DFT results

Crystal & Symmetry & System & measured & Method & Result \\
\hline
ordered W$_{0.25}$Mo$_{0.75}$N & P$\bar{6}$m2 & uniaxially strained by -3% along [0001] & - & GGA-PBEsol & unit-cell edge length a 2.860 Å; lattice constant c 11.01 Å; crystal density 11.23 g/cm^3; mean NN distance 2.131 Å; smallest first-neighbour distance of molybdenum 2.125 Å; longest Mo bond length in the first coordination shell 2.198 Å \\
BiRuO3 & Pm-3m & - & - & GGA-PBEsol & unit-cell edge length a 3.922 Å; crystal density 9.852 g/cm^3; mean NN distance 2.124 Å \\
NbO$_2$ & I4$_1$/a & - & NbO2 (tetragonal, I41/a): density = 5.9 g/cm³ (theoretical density) & GGA-PBE & unit-cell edge length a 9.721 Å; lattice constant c 6.043 Å; crystal density 5.811 g/cm^3; mean NN distance 1.959 Å \\
ordered Sc$_{0.25}$Ga$_{0.25}$Al$_{0.5}$N & Pm & - & - & GGA-PBEsol & unit-cell edge length a 5.139 Å; b-axis lattice constant 3.220 Å; lattice constant c 5.599 Å; crystal density 4.028 g/cm^3; mean NN distance 1.918 Å; angle between the a and c axes of the conventional cell 90.18 degrees \\
TiVO4 & Cmmm & +4.5% uniaxial strain along [001] & - & GGA-PBE & unit-cell edge length a 6.411 Å; b-axis lattice constant 6.454 Å; lattice constant c 3.037 Å; crystal density 4.303 g/cm^3; mean NN distance 1.950 Å; smallest first-neighbour distance of titanium 1.981 Å \\
W3MoS8 & Imm2 & -1% uniaxial strain along [100] & - & PBE+D3(BJ) & unit-cell edge length a 3.121 Å; b-axis lattice constant 24.26 Å; lattice constant c 5.472 Å; crystal density 7.246 g/cm^3; mean NN distance 2.400 Å; smallest first-neighbour distance of sulfur 2.396 Å \\
PtPdSi2 & Pmc21 & - & - & GGA-PBE & unit-cell edge length a 3.552 Å; b-axis lattice constant 6.080 Å; lattice constant c 5.637 Å; crystal density 9.757 g/cm^3; mean NN distance 2.447 Å; smallest first-neighbour distance of silicon 2.428 Å \\
Ba$_3$TaTi$_2$O$_9$ & P4/mmm & - & - & GGA-PBE & unit-cell edge length a 4.067 Å; lattice constant c 12.30 Å; crystal density 6.797 g/cm^3; mean NN distance 2.172 Å \\
LaY$_3$Pt$_4$Bi$_4$ & Cm & biaxial ε$_∥$ = -1.2%, (001) plane & - & GGA-PBEsol & unit-cell edge length a 15.54 Å; b-axis lattice constant 4.684 Å; lattice constant c 8.295 Å; crystal density 11.29 g/cm^3; mean NN distance 2.854 Å; smallest first-neighbour distance of lanthanum 2.927 Å \\
Ge$_2$Ga$_2$S$_5$ & P$\bar{3}$m1 & - & - & rev-vdW-DF2 & unit-cell edge length a 3.659 Å; lattice constant c 15.00 Å; crystal density 4.250 g/cm^3; mean NN distance 2.525 Å \\
NbRuN$_2$ & P$\bar{6}$ & pressurized to 1.5 GPa & - & GGA-PBEsol & unit-cell edge length a 5.105 Å; lattice constant c 5.702 Å; crystal density 8.592 g/cm^3; mean NN distance 2.010 Å; smallest first-neighbour distance of niobium 2.126 Å; longest Nb bond length in the first coordination shell 2.151 Å \\
HfSiO$_4$ & I$\bar{4}$m2 & biaxial ε$_∥$ = -1.5%, (001) plane & unstrained HfSiO4 (zircon type (hafnon), I41/amd): density = 6.95 g/cm³ (synthetic) & DFT-LDA & unit-cell edge length a 3.627 Å; lattice constant c 9.883 Å; crystal density 6.912 g/cm^3; mean NN distance 1.811 Å; smallest first-neighbour distance of silicon 1.745 Å; longest Si bond length in the first coordination shell 1.839 Å \\